When hexagonal V2MoB6 [P6/mmm, no. 191] is calculated with r²SCAN, the nearest neighbours (B–B) is 1.70 Å, the nearest neighbours (V–B) is 2.32 Å and the nearest neighbours (Mo–B) is 2.34 Å.

We ran r²SCAN on trigonal PbPtPuO6 [P-31c, no. 163] and found that its nearest neighbours (Pt–O) is 2.02 Å, its nearest neighbours (Pu–O) is 2.07 Å and its nearest neighbours (Pb–O) is 2.51 Å.

We ran r²SCAN on hexagonal Y3NiGa2Al3 [P-62m, no. 189] and found that its nearest neighbours (Ni–Al) is 2.65 Å, its nearest neighbours (Ga–Al) is 2.73 Å and its nearest neighbours (Y–Ni) is 2.82 Å.

We ran r2SCAN+rVV10 on orthorhombic Sc2S2ICl [Pmm2, no. 25] and found that its nearest neighbours (Sc–Cl) is 2.52 Å, its nearest neighbours (Sc–S) is 2.56 Å and its nearest neighbours (Sc–I) is 2.85 Å.

We ran r2SCAN+rVV10 on trigonal SnSb11 [P3m1, no. 156] and found that its nearest neighbours (Sn–Sb) is 2.88 Å and its nearest neighbours (Sb–Sb) is 2.92 Å.

We ran r²SCAN on tetragonal Pt6GaSn [I-42m, no. 121] and found that its nearest neighbours (Pt–Ga) is 2.71 Å, its nearest neighbours (Pt–Sn) is 2.74 Å and its nearest neighbours (Pt–Pt) is 2.80 Å.

When rhombohedral Rb4CePm3S8 [R-3m, no. 166] is calculated with r2SCAN+rVV10, the nearest neighbours (Pm–S) is 2.84 Å, the nearest neighbours (Ce–S) is 2.87 Å and the nearest neighbours (Rb–S) is 3.32 Å.

We ran r²SCAN on orthorhombic MoCoNi2 [Cmcm, no. 63] and found that its nearest neighbours (Ni–Ni) is 2.47 Å and its nearest neighbours (Mo–Co) is 2.50 Å.

We ran r²SCAN on orthorhombic Sc4AlSnN [Cmcm, no. 63] and found that its nearest neighbours (Sc–N) is 2.17 Å, its nearest neighbours (Sc–Al) is 3.00 Å and its nearest neighbours (Sc–Sn) is 3.00 Å.

When orthorhombic Nb2VRu3 [Pmma, no. 51] is calculated with r²SCAN, the nearest neighbours (V–Ru) is 2.52 Å and the nearest neighbours (Nb–Ru) is 2.65 Å.

When tetragonal La2Y2Ge2O [I4/mmm, no. 139] is calculated with r²SCAN, the nearest neighbours (Y–O) is 2.28 Å, the nearest neighbours (La–O) is 2.95 Å and the nearest neighbours (Y–Ge) is 3.10 Å.

When tetragonal FrLiTe [P4/nmm, no. 129] is calculated with r2SCAN+rVV10, the nearest neighbours (Li–Te) is 2.90 Å and the nearest neighbours (Fr–Li) is 3.86 Å.